First-principles data

| crystal | system | theory | remark | result |
|---|---|---|---|---|
| amorphous 2:3:1 indium-gallium-zinc oxide | nearest metal to an H on metal at an O vacancy holding two H (charge +2) | LAK on r2SCAN geometries | such values missed their lab check; a learned potential made the glass; some sites include a lasting rearrangement of the glass | size of the quadrupole coupling C_Q of ⁷¹Ga (mean over 8 sites where that is Ga) 17.2 MHz; size of the quadrupole coupling C_Q of ⁷¹Ga (lowest of 8 sites where that is Ga) 7.0 MHz; size of the quadrupole coupling C_Q of ⁷¹Ga (highest of 8 sites where that is Ga) 28.0 MHz; scatter (1σ) of the size of the quadrupole coupling C_Q of ⁷¹Ga (over 8 sites where that is Ga) 7.3 MHz |
| amorphous In-Ga oxide (In:Ga = 3:1) | nearest metal to an H on metal at an O vacancy holding one H (charge -1; with two electrons trapped on metals) | LAK on r2SCAN geometries | such values missed their lab check; a learned potential made the glass; most sites may ionize in a larger cell; some sites aren't minima in HSE06; some sites include a lasting rearrangement of the glass; most sites are probably less stable than at charge +1 | size of the quadrupole coupling C_Q of ⁷¹Ga (mean over 7 sites where that is Ga) 16.4 MHz; size of the quadrupole coupling C_Q of ⁷¹Ga (lowest of 7 sites where that is Ga) 10.7 MHz; size of the quadrupole coupling C_Q of ⁷¹Ga (highest of 7 sites where that is Ga) 22.9 MHz; scatter (1σ) of the size of the quadrupole coupling C_Q of ⁷¹Ga (over 7 sites where that is Ga) 4.1 MHz |